Task: estimate the r2SCAN meta-GGA result for Mg2Ge3O8 [P4_332, #212].
Answer: hole effective mass in the heaviest direction 22.42 m_0, energy separation between the highest and second-highest valence bands at the VBM k-point 0.04 eV, smallest separation ΔE_min to the next band for near-edge hole states 0.00 eV and abs(E_v↑ − E_v↓) 0.00 eV

Task: estimate the r2SCAN meta-GGA result for RaSi2O5 [C2/c] (remark: or more).
Answer: hole effective mass in the heaviest direction 50 m_0